Simulation summary

Ca2Pt2In (space group Immm)
functional: r2SCAN
total DOS at the Fermi energy calculated with SOC: 0.43 per eV per atom